Task: estimate the r2SCAN+rVV10 result for LiPSn (R-3m).
Answer: cell volume per atom 20.4 Å³ per atom

Q: What does Boltzmann equation in r2SCAN+rVV10 give for CdPo (F-43m) (remark: without scattering by electrons)?
A: The ratio of largest to smallest principal lattice thermal conductivity at room temperature from the phonon Boltzmann equation at the r²SCAN level is 1.00, the worst-direction phonon thermal conductivity kph at room temperature (Boltzmann transport, r2SCAN) is 2.46 W/m·K and the mean phonon thermal conductivity κph at room temperature calculated using r2SCAN with van der Waals corrections is 2.46 W/m·K.

Task: estimate the r2SCAN+rVV10 result for Sr3As4 (Fdd2).
Answer: enthalpy of formation -1.16 eV atom⁻¹

Q: What does r2SCAN+rVV10 give for Te₃Ti (P2₁/m)?
A: The ρλ figure of merit is 27.5 10⁻¹⁶ Ω m², the best-axis resistivity scaling figure of merit ρ0 × λ is 13.2 10⁻¹⁶ Ω m², the ρλ along the worst axis is 301.3 10⁻¹⁶ Ω m² and the majority-minus-minority spin polarisation of the current is 0.00 %.